First-principles data

Ca2Ni3ZnGe4 in P-4m2 by r²SCAN -> mean Bader charge on calcium atoms 1.39 e, mean Bader charge on nickel atoms -0.44 e, mean Bader charge on zinc atoms 0.10 e, mean Bader charge on germanium atoms -0.39 e
Cs3Tl3SrBr8 in R-3m by r2SCAN+rVV10 -> mean Bader charge on cesium atoms 0.84 e, mean Bader charge on thallium atoms 0.69 e, mean Bader charge on strontium atoms 1.58 e, mean Bader charge on bromine atoms -0.77 e
Ag3CuCl8 in C2/m by r2SCAN+U+rVV10 -> mean Bader charge on silver atoms 0.83 e, mean Bader charge on copper atoms 1.01 e, mean Bader charge on chlorine atoms -0.44 e
BiRh2Se2 in P2_1/m by r²SCAN -> mean Bader charge on bismuth atoms 0.50 e, mean Bader charge on rhodium atoms -0.03 e, mean Bader charge on selenium atoms -0.22 e
C16H10AgClN4O6 in P-1 by r2SCAN+rVV10 -> mean Bader charge on silver atoms 0.71 e, mean Bader charge on carbon atoms 0.28 e, mean Bader charge on oxygen atoms -1.10 e, mean Bader charge on nitrogen atoms -1.03 e, mean Bader charge on hydrogen atoms 0.22 e, mean Bader charge on chlorine atoms 3.32 e
Rb2KBi2 in C2/c by r2SCAN+rVV10 -> mean Bader charge on rubidium atoms 0.70 e, mean Bader charge on potassium atoms 0.74 e, mean Bader charge on bismuth atoms -1.07 e
Cs3Bi2I6Cl3 in P-3m1 by r2SCAN+rVV10 -> mean Bader charge on cesium atoms 0.86 e, mean Bader charge on bismuth atoms 1.36 e, mean Bader charge on iodine atoms -0.52 e, mean Bader charge on chlorine atoms -0.73 e
C5H4N2O5Pb in P2_1/c by r2SCAN+rVV10 -> mean Bader charge on lead atoms 1.51 e, mean Bader charge on carbon atoms 1.10 e, mean Bader charge on oxygen atoms -1.27 e, mean Bader charge on nitrogen atoms -1.33 e, mean Bader charge on hydrogen atoms 0.50 e
Gd2AlGe2 in C2/c by r²SCAN -> mean Bader charge on gadolinium atoms 1.36 e, mean Bader charge on aluminum atoms 0.62 e, mean Bader charge on germanium atoms -1.68 e
TmPdZn in Pnma by r²SCAN -> mean Bader charge on thulium atoms 1.60 e, mean Bader charge on palladium atoms -1.43 e, mean Bader charge on zinc atoms -0.17 e
TiCo4Zn in F-43m by r²SCAN -> mean Bader charge on titanium atoms 1.41 e, mean Bader charge on cobalt atoms -0.38 e, mean Bader charge on zinc atoms 0.11 e
Ti4CuN2 in Cmcm by r²SCAN -> mean Bader charge on titanium atoms 1.38 e, mean Bader charge on copper atoms -1.70 e, mean Bader charge on nitrogen atoms -1.91 e
sillenite bismuth silicon oxide by r²SCAN -> mean Bader charge on bismuth atoms 1.89 e, mean Bader charge on silicon atoms 3.28 e, mean Bader charge on oxygen atoms -1.30 e
YScCTe in P6_3mc by r²SCAN -> mean Bader charge on yttrium atoms 1.79 e, mean Bader charge on scandium atoms 1.71 e, mean Bader charge on carbon atoms -2.25 e, mean Bader charge on tellurium atoms -1.25 e
ScPd5Ge in P4/mmm by r²SCAN -> mean Bader charge on scandium atoms 1.67 e, mean Bader charge on palladium atoms -0.43 e, mean Bader charge on germanium atoms 0.50 e
Y2FeNi3Ge4 in P-4m2 by r²SCAN -> mean Bader charge on yttrium atoms 1.74 e, mean Bader charge on iron atoms 0.14 e, mean Bader charge on nickel atoms -0.56 e, mean Bader charge on germanium atoms -0.49 e